Computed values

HSE06 gives La3BiO6 in R-3 a formation enthalpy of -2.90 eV atom⁻¹.
r2SCAN gives Tm2CdPb3 in Cmmm a formation enthalpy of -0.43 eV atom⁻¹.